DFT results

Crystal; Space group; Case; Method; Result
CaCd₂Cu₉; P4/mbm; (1 0 0) face, 8.3 Å film; HISS; work function 4.3 eV
ordered Sb₂Se₀.₅Te₂.₅; Imm2; (1 0 0) face, 8.7 Å film; SCAN+rVV10; work function 4.3 eV
H₂LuO₂S₂Y; Pm; -; SevenNet-l3i5 (machine-learned potential); "transverse speed of sound in a polycrystal 2.393 km/s; elastic Debye temperature 321.3 K"
AlCa₂Si; Amm2; (0 1 0) face, 6.6 Å film; HISS; calculated band gap 0.0 eV